| compound | case | method | remark | result |
|---|---|---|---|---|
| the reaction Al(CH3)* + H* → Al* + CH4* on Ru(10-11) | - | r2SCAN+rVV10//rev-vdW-DF2 | this method puts whole depositions too far uphill | reaction energy (each species adsorbed separately) 0.56 eV |
| surface step Mo(CH2CHCH2)* + O* → Mo* + CH2CH(CH2)O* on a Mo(321) surface | - | RPBE//rev-vdW-DF2 | this method puts whole depositions too far uphill | reaction energy (each species adsorbed separately) 1.67 eV |
| SiHCl(a) → SiH(a) + Cl(a) on the Cu(111) facet | - | rev-vdW-DF2 | not checked against measurements | reaction energy (each species adsorbed separately) -0.07 eV |
| bare anatase TiO2 (101) slab | etch step *OH + *OH → *O + H2O(g) (H2O forming from OH and a neighbouring OH; once the site has reacted with 2 HF), 1.16 nm² supercell | HSE06-D3(BJ)//r2SCAN+rVV10 | not checked against measurements; other bonds change too; the initial surface may have a lower form | reaction energy (to the separated products, at the best site found) 0.93 eV |